First-principles data

| formula | space group | system | theory | E_form at the VBM (q = 0) [eV] | E_form at the VBM (q = -1) [eV] |
|---|---|---|---|---|---|
| CuPdSbS3 | P212121 | missing Cu atom, in the growth limit that most favours this defect | r2SCAN with HSE06 band edges | 0.93 | 0.95 |